Calculated properties

Formula & Space group & System & Method & E_vac − E_CBM [eV] \\
\hline
Cd4HgS2Se3 & R3m & (11-20) surface, 6.4 Å film & r2SCAN & 4.14 \\